Calculated properties

MoCl5 adsorbed on hydroxylated bixbyite Y2O3(111) with 3.1 × 10¹⁴ bridging OH per cm², coverage 0.52 per nm², reacted: split into MoOCl4 (with O from the surface, on Y) and Cl (on Y), 1 Mo-Cl bond opened
functional: r²SCAN+rVV10
remark: not checked against measurements; other products may be lower
reactive adsorption energy from the gas (negative if exothermic): -4.49 eV

Sc at the Σ17 (410)[001] symmetric tilt grain boundary in fcc Cu, substituting on the most open Cu site, one solute atom per 0.79 nm²
functional: DFT-r2SCAN
remark: this method missed its lab check
segregation energy relative to a substitutional site in bulk Cu (negative = favorable segregation): -1.51 eV

near-interface V_O, SiO2 on Si-strained Si0.75Ge0.25(001), 2.0 Å into the amorphous SiO2 from interface 1, total charge 0, reaction: Si-Si + NH3 → Si-NH2 + H-Si
functional: HISS + transition-state theory with a kT/h prefactor
remark: one path at one site in one model; an end point may not be fully relaxed; more than one step, with one saddle converged; not checked against measurements
base-10 logarithm of the zero-point-corrected forward rate in s⁻¹ at 125 °C: 2.9
base-10 logarithm of the zero-point-corrected forward rate in s⁻¹ at 400 °C: 7.2

(Mg, Zr) co-doped layered hexagonal AlN with 16.7% Mg and 16.7% Zr on the cation sites, layers held flat, clamped to the wurtzite phase's (0001) plane at -1% biaxial strain, one quasi-random Al32Mg8Zr8N48 cell
functional: r²SCAN+rVV10
remark: not checked against measurements
energy relative to the wurtzite film: 321.7 meV per formula unit